Calculated properties

DFT-LDA gives ordered Cd<sub>0.75</sub>Zn<sub>0.25</sub>S<sub>0.5</sub>Se<sub>0.5</sub> (010) [Cm] (thickness t = 6.3 Å) an ionization energy of 5.90 eV.
DFT (PBEsol) gives Cl replacing Se (next to 1 Hf and 2 Ta) in a sheet of TaHfSe<sub>4</sub> (6.25% Cl doping) a density of states within about 0.4 eV of the Fermi energy of 0.315 states/eV per atom.
r2SCAN meta-GGA gives wurtzite BP (10-10) (thickness t = 13.8 Å) a conduction band minimum below the vacuum level of 4.45 eV.
DFT (PBEsol) gives ordered Sn<sub>0.5</sub>Ge<sub>0.5</sub> (001) [Pmma] (hydrogen-terminated film, 6.2 Å thick) a calculated E<sub>g</sub>^dir of 0.666 eV.
DFT (PBE) gives AlAgSSe (010) [Cc] (thickness t = 4.2 Å) a surface energy γ of 0.27 J m-2.
r2SCAN meta-GGA predicts that ZnLaO<sub>2</sub> [P4/mmm] has a calculated E<sub>g</sub> of 0.00 eV.
DFT (PBEsol) gives AlAg (11-20) [R-3m] (thickness t = 7.3 Å) a WF of 4.45 eV.
DFT (PBE) gives Bi replacing Sn (site 1 of 2) in Sn<sub>2</sub>HfGeO<sub>8</sub> [Cmm2] (site fraction 1/4) (remark: doubtful) a total spin moment m<sub>s</sub> of the cell of 0.347 μB and a maximum local spin moment of 0.068 μB.